Computed values

- tetragonal CaPt2AlGe [P4/nmm]: PET-OMat-S (machine-learned potential) bulk modulus 105 GPa
- triclinic Ir2RhS8 [P-1]: PET-MAD-S 1.6 (machine-learned potential) bulk modulus 107 GPa
- orthorhombic Y3Ga [Cmmm]: DFT-HSE06 bulk modulus 50 GPa
- rhombohedral PdNi7 [R-3m]: EAM (force field) bulk modulus 171 GPa
- tetragonal CoNi3Ag2Al6 [I4mm]: DFT-r2SCAN bulk modulus 144 GPa
- tetragonal BeHg3S4 [I-42m]: DFT-PBEsol bulk modulus 68 GPa
- orthorhombic Ti3AlN [Cmcm]: DFT-HSE06 bulk modulus 162 GPa
- rhombohedral BaPt3 [R-3m]: DFT-PBEsol bulk modulus 87 GPa
- tetragonal La2Sc2BiSb [I4mm]: AM05 bulk modulus 63 GPa
- BaRu2O6 [Pbam]: SevenNet-l3i5 (machine-learned potential) bulk modulus 126 GPa
- MgCd3S3Se [Cm]: PET-OMAD-S (machine-learned potential) bulk modulus 57 GPa
- monoclinic ordered Hf1.5Zr2.5CN [C2]: MACE-MPA-0 (machine-learned potential) bulk modulus 151 GPa
- tetragonal ordered TaPtAl0.5In0.5 [P-4m2]: PET-OMat-S (machine-learned potential) bulk modulus 167 GPa
- rhombohedral ordered Zn0.5Cd0.5SnO3 [R3]: MACE-MPA-0 (machine-learned potential) bulk modulus 161 GPa
- monoclinic CuAg3Hf2P4 [Cm]: PET-OMat-S (machine-learned potential) bulk modulus 99 GPa
- monoclinic InSbTe4 [C2/m]: DFT-PBEsol bulk modulus 54 GPa